Calculated properties

| compound | symmetry | system | functional | result |
|---|---|---|---|---|
| PdCo2Si6 | P-3m1, trigonal | - | r²SCAN | volume 14 Å³ per atom |
| ordered In0.75Al0.25N | Pc, monoclinic | -1% biaxial strain in the (001) plane | MACE-MPA-0 (machine-learned potential) | energy relative to the unstrained cell 2.141 meV/atom; mean in-plane stress, positive in tension -2.369 GPa |